compound & symmetry & system & functional & remark & VBM depth below vacuum [eV] \\
\hline
Pt$_3$S$_2$Se$_3$Te & Cm, #8 & 2D slab, layer count 3 & rVV10 & doubtful & 4.79 \\
As$_3$Ga$_5$NP & Imm2, #44 & (100) face, 7.6 Å thick film & WC & - & 4.74 \\